First-principles data

Ge₂Sb₂Se₅ (P-3m1, #164) was studied in DFT (LDA) (remark: without LO-TO splitting), where its highest-frequency Γ mode without LO–TO splitting equals 211 1/cm. Ta₂W₂Mo (Cm, #8) was studied in PET-OMat-S (machine-learned potential) (remark: without LO-TO splitting), where its highest-frequency Γ mode without LO–TO splitting equals 213 1/cm.